compound  space group  case  functional  remark  result
Pt2Si  I4/mmm  rearranged defect that started as C on the Pt site  RPBE  not checked against measurements; a host atom left its site as it relaxed  defect formation energy relative to the lowest-energy C site at the Pt-rich limit where a native defect becomes spontaneous 1.45 eV; defect formation energy relative to the lowest-energy C site at the Si-rich limit where a native defect becomes spontaneous 0.00 eV; formation energy relative to the most stable C site, at the midpoint of the chemical potential range 0.00 eV
AlAu  P21/m  rearranged defect that replaces one Au with C, unit cell angle β = 92°  RPBE  not checked against measurements; a lower pair with a displaced host atom isn't counted  defect formation energy relative to the lowest-energy C site at the Au-rich limit where a native defect becomes spontaneous 0.03 eV; defect formation energy relative to the lowest-energy C site at the Al-rich limit where a native defect becomes spontaneous 0.03 eV; formation energy relative to the most stable C site, at the midpoint of the chemical potential range 0.03 eV
Al3V  I4/mmm  C(i)–Va(Al), Al vacancy on the 4d site, D0_22 structure  RPBE  not checked against measurements  defect formation energy relative to the lowest-energy C site at the Al-rich limit where a native defect becomes spontaneous 1.52 eV; defect formation energy relative to the lowest-energy C site at the V-rich limit where a native defect becomes spontaneous 0.83 eV; formation energy relative to the most stable C site, at the midpoint of the chemical potential range 1.18 eV